Simulation summary

adsorbed ruthenium cluster of 4 atoms on single-layer MoTe2, without surface reaction | PBEsol (remark: the same calculation in r2SCAN+rVV10 missed its lab check; rests on an intact structure that is metastable against reacting with the surface; the flat form isn't level) | total energy difference, heaped or upright configuration minus flat-lying configuration: -0.49 eV
adsorbed palladium cluster of 4 atoms on single-layer MoSe2, without surface reaction | r2SCAN+rVV10 (remark: this method missed its lab check) | total energy difference, heaped or upright configuration minus flat-lying configuration: -0.09 eV
a 3-atom Ni cluster on bare TiC(100), unreacted with the surface | RPBE (remark: the same calculation in r2SCAN+rVV10 missed its lab check) | total energy difference, heaped or upright configuration minus flat-lying configuration: 1.29 eV
RuO2(110)-supported Bi_4 cluster (bare support), without surface reaction | r2SCAN+rVV10 (remark: this method missed its lab check; the slab's magnetism may be an artefact) | total energy difference, heaped or upright configuration minus flat-lying configuration: 0.66 eV
TaC(100)-supported Bi_5 cluster (bare support), without surface reaction | PBEsol (remark: the same calculation in r2SCAN+rVV10 missed its lab check) | total energy difference, heaped or upright configuration minus flat-lying configuration: -0.26 eV
cluster of 6 Zn atoms on pristine, unpassivated wurtzite ZnO(10-10), without surface reaction | HSE06+D3(BJ)//r2SCAN+rVV10 (remark: the same calculation in r2SCAN+rVV10 missed its lab check; a larger cell may hold a lower, longer shape) | total energy difference, heaped or upright configuration minus flat-lying configuration: 0.00 eV
MgO(100)-supported Bi_6 cluster (bare support), without surface reaction | PBEsol (remark: the same calculation in r2SCAN+rVV10 missed its lab check; the flat form isn't level) | total energy difference, heaped or upright configuration minus flat-lying configuration: -1.68 eV
a 3-atom Fe cluster on a free monolayer of MoS2, with one top S in 16 missing, unreacted with the surface | r2SCAN+rVV10 (remark: this method missed its lab check; rests on an intact structure that is metastable against reacting with the surface) | total energy difference, heaped or upright configuration minus flat-lying configuration: 0.67 eV
Au_2/1T-SnS2 (monolayer), without surface reaction | HSE06+D3(BJ)//r2SCAN+rVV10 (remark: the same calculation in r2SCAN+rVV10 missed its lab check) | total energy difference, heaped or upright configuration minus flat-lying configuration: -0.10 eV
Mg_6/1T-PtSe2 (monolayer), without surface reaction | HSE06+D3(BJ)//r2SCAN+rVV10 (remark: the same calculation in r2SCAN+rVV10 missed its lab check; a larger cell may hold a lower, longer shape; rests on an intact structure that is metastable against reacting with the surface; the flat form isn't level) | total energy difference, heaped or upright configuration minus flat-lying configuration: -0.17 eV
supported 4-atom Fe cluster on hydroxylated m-HfO2(-111) bearing 2.3 terminal and 2.3 bridging OH groups per square nanometre, without surface reaction | r2SCAN+rVV10 (remark: this method missed its lab check) | total energy difference, heaped or upright configuration minus flat-lying configuration: 0.01 eV
Ni cluster with 4 atoms on Ir(111), without surface reaction | r2SCAN+rVV10 (remark: this method missed its lab check) | total energy difference, heaped or upright configuration minus flat-lying configuration: 0.74 eV
a 4-atom Sn cluster on bare Ge(100), with buckled dimers (p(2×2)), unreacted with the surface | HSE06+D3(BJ)//r2SCAN+rVV10 (remark: the same calculation in r2SCAN+rVV10 missed its lab check; the flat form isn't level) | total energy difference, heaped or upright configuration minus flat-lying configuration: 1.23 eV
6-atom palladium cluster supported on β-Si3N4(10-10) bearing 4.5 NH2 and 4.5 NH per square nanometre, without surface reaction | PBEsol (remark: the same calculation in r2SCAN+rVV10 missed its lab check; an atom lies within the surface; a lower flat form between the capping groups may have been missed; the flat form isn't level) | total energy difference, heaped or upright configuration minus flat-lying configuration: -0.79 eV
a 2-atom Ru cluster on fluorinated α-Al2O3(0001), with 15.3 bridging F per nm², unreacted with the surface | HSE06+D3(BJ)//r2SCAN+rVV10 (remark: the same calculation in r2SCAN+rVV10 missed its lab check) | total energy difference, heaped or upright configuration minus flat-lying configuration: 0.00 eV
Pd_4/1T-HfS2 (monolayer), without surface reaction | HSE06+D3(BJ)//r2SCAN+rVV10 (remark: the same calculation in r2SCAN+rVV10 missed its lab check) | total energy difference, heaped or upright configuration minus flat-lying configuration: 1.53 eV
Sn_6 on H-terminated Si(100)-(2×1), one H per dimer atom, without surface reaction | HSE06+D3(BJ)//r2SCAN+rVV10 (remark: the same calculation in r2SCAN+rVV10 missed its lab check) | total energy difference, heaped or upright configuration minus flat-lying configuration: -1.68 eV
6-atom palladium cluster on oxygen-covered W(110) (1/2 monolayer, three-fold hollows, 2×1), without surface reaction | RPBE (remark: the same calculation in r2SCAN+rVV10 missed its lab check; a larger cell may hold a lower, longer shape; the flat form isn't level) | total energy difference, heaped or upright configuration minus flat-lying configuration: 0.98 eV